DFT results

We ran r2SCAN on CsGaF4 (cesium gallium fluoride) (I4_1/a, no. 88) and found that its volume per atom is 20 Å³/atom.